Computed values

With r²SCAN with HSE06's shift, we obtain for a-Pb-Bi-Nb-O (cation ratio Pb:Bi:Nb = 50:43:7) (remark: a learned potential made the glass) a computed Tauc gap of 2.90 eV and an optical constant n at 633 nm of 2.376. With r²SCAN with HSE06's shift, we obtain for amorphous Ge17Ag5Se50S28 (remark: a learned potential made the glass; this method failed a lab check: Tauc gap, between like materials) a computed Tauc gap of 1.60 eV. With r²SCAN with HSE06's shift, we obtain for a-Si-K-Mg-O (cation ratio Si:K:Mg = 59:30:11) (remark: a learned potential made the glass) a computed Tauc gap of 5.77 eV and an optical constant n at 633 nm of 1.496. Calculations on a-Si-B-Al-Y-O (cation ratio Si:B:Al:Y = 71:13:8:8) with r²SCAN with HSE06's shift (remark: a learned potential made the glass) yield a computed Tauc gap of 7.03 eV and an optical constant n at 633 nm of 1.516. With r²SCAN with HSE06's shift, we obtain for a-GaSb<sub>3</sub>TeSe<sub>5</sub> (remark: a learned potential made the glass; this method failed a lab check: Tauc gap, between like materials) a computed Tauc gap of 1.34 eV. Calculations on amorphous Si90Mg10 oxynitride with 20% N with r²SCAN with HSE06's shift (remark: a learned potential made the glass) yield a computed Tauc gap of 5.88 eV and an optical constant n at 633 nm of 1.597. Calculations on a-Hf-Si-Al-O (cation ratio Hf:Si:Al = 78:17:5) with r²SCAN with HSE06's shift (remark: a learned potential made the glass) yield a computed Tauc gap of 5.65 eV and an optical constant n at 633 nm of 1.993. Calculations on a-Hf-Ta-La-O (cation ratio Hf:Ta:La = 83:12:5) with r²SCAN with HSE06's shift (remark: a learned potential made the glass) yield a computed Tauc gap of 5.20 eV and an optical constant n at 633 nm of 2.105.